[r2SCAN] La2Fe2Se5 (space group #36): mean atomic volume = 23 Å3/atom
[HSE06] SrNb6O16 (space group #8): calculated E_g = 3.8 eV
[r2SCAN] Ta4GeB(101) slab (space group #124): vacuum work function = 3.7 eV
[r2SCAN] pyrite-type PtSb2 (space group Pa-3), (111) surface: vacuum work function = 4.6 eV
[r2SCAN] Zr2NiP(012) slab (space group #11), no spin: surface energy σ = 1.7 J/m²
[r2SCAN] Sr2HgN (space group #63): root mean square Fermi velocity = 4.04 10⁵ m/s, plasma frequency along the a axis = 3.37 eV, ω_p (E ∥ b) = 1.13 eV, plasma frequency along the c axis = 2.87 eV
[r2SCANh] Ba4SrO5 (space group #166): ΔE_f = -2.8 eV per atom
[DD-RSH-CAM with spin-orbit coupling] Li2SnSe3 (space group Cc): calculated E_g = 2.8 eV